{"compound": "La5In2As", "space_group": "I4/mcm", "system": "neutral La vacancy (14-fold site), 32-atom cell", "method": "LDA", "D(E) averaged from about 0.4 eV below to about 0.4 eV above EF [states/eV per atom]": 0.917}
{"compound": "AgPtZr₄", "space_group": "P4/mmm", "method": "HSE06", "D(E) averaged from about 0.4 eV below to about 0.4 eV above EF [states/eV per atom]": 0.470}
{"compound": "Cu3AsS4", "space_group": "I-42m", "method": "r²SCAN+rVV10", "remark": "doubtful: the average over energy may be far from the value at the Fermi level itself, and can even change the other way", "D(E) averaged from about 0.4 eV below to about 0.4 eV above EF [states/eV per atom]": 0.175}
{"compound": "Ag₇Pt", "space_group": "Fm3̄m", "system": "neutral interstitial N atom (Nᵢ), supercell of 32 atoms", "method": "optB88-vdW", "D(E) averaged from about 0.4 eV below to about 0.4 eV above EF [states/eV per atom]": 0.281}
{"compound": "TaZr₅Sb₂", "space_group": "C2/c", "method": "BEEF-vdW", "D(E) averaged from about 0.4 eV below to about 0.4 eV above EF [states/eV per atom]": 0.851}
{"compound": "Sn₅Cu₆Au", "space_group": "Pm", "method": "HSE12s", "D(E) averaged from about 0.4 eV below to about 0.4 eV above EF [states/eV per atom]": 0.303}
{"compound": "Pd₉PtNb₂", "space_group": "P4/mmm", "system": "neutral Pt antisite on the Pd site (Pt_Pd) (site 3 of 4), supercell of 24 atoms", "method": "rMS-RPBEl", "D(E) averaged from about 0.4 eV below to about 0.4 eV above EF [states/eV per atom]": 0.493}
{"compound": "BaCu", "space_group": "R-3m", "method": "WC", "remark": "doubtful: the average over energy may be far from the value at the Fermi level itself, and can even change the other way", "D(E) averaged from about 0.4 eV below to about 0.4 eV above EF [states/eV per atom]": 0.656}
{"compound": "Al₂TaHf₃C₂", "space_group": "P3m1", "system": "substitutional Zr on the Hf site (Zr_Hf) (site 2 of 3), on 1 of 12 sublattice sites", "method": "PBEsol", "D(E) averaged from about 0.4 eV below to about 0.4 eV above EF [states/eV per atom]": 0.335}
{"compound": "Ba5Sb3", "space_group": "P63/mcm", "system": "neutral Sb interstitial, 32-atom cell", "method": "HSE06", "D(E) averaged from about 0.4 eV below to about 0.4 eV above EF [states/eV per atom]": 0.171}
{"compound": "NiCoFe₂", "space_group": "Cm", "method": "PBEsol", "D(E) averaged from about 0.4 eV below to about 0.4 eV above EF [states/eV per atom]": 1.368, "spin polarization ratio near the Fermi energy [%]": -26.27, "maximum site-projected spin moment [μB]": 2.432}
{"compound": "2H-NbS₂", "method": "revTPSS", "D(E) averaged from about 0.4 eV below to about 0.4 eV above EF [states/eV per atom]": 0.707}
{"compound": "RhNb", "space_group": "P4/mmm", "system": "substitutional Mn on the Nb site (Mn_Nb), on 1 of 16 sublattice sites", "method": "PBEsol", "D(E) averaged from about 0.4 eV below to about 0.4 eV above EF [states/eV per atom]": 0.785}
{"compound": "NiIrRa₂O₆", "space_group": "Fm3̄m", "system": "substitutional Cu on the Ni site (Cu_Ni), on 1 of 4 sublattice sites", "method": "PBEsol", "remark": "doubtful: the moment doesn't fit the electron count, so bands are partly filled on this k-mesh", "D(E) averaged from about 0.4 eV below to about 0.4 eV above EF [states/eV per atom]": 0.530, "spin polarization ratio near the Fermi energy [%]": 4.49, "net spin magnetic moment per cell [μB]": 17.33, "maximum site-projected spin moment [μB]": 1.608}
{"compound": "Ti5Ru4Zn", "space_group": "P4/mmm", "system": "neutral Ti vacancy (site 1 of 3), 40-atom cell", "method": "HISS", "D(E) averaged from about 0.4 eV below to about 0.4 eV above EF [states/eV per atom]": 0.267}
{"compound": "La₃CSb", "space_group": "Pm3̄m", "system": "substitutional Sr on the La site (Sr_La), on 1 of 24 sublattice sites", "method": "HSE06", "D(E) averaged from about 0.4 eV below to about 0.4 eV above EF [states/eV per atom]": 0.560}